LDA gives Cd3HgS4 in P-43m (remark: doubtful: it includes the strain energy of another functional's geometry) an energy of mixing ΔE<sub>mix</sub> (reference states: HgS and CdS, both in space group F-43m) of 2.566 meV atom⁻¹.